First-principles data

Calculations on In(acac)3 adsorbed on α-cristobalite SiO2(101) with 4.9 single silanols per nm² (molecular adsorption, coverage 0.61 nm⁻²) with r2SCAN+rVV10 (remark: this method missed its lab check) yield an adsorption energy (negative if bound) of -1.51 eV.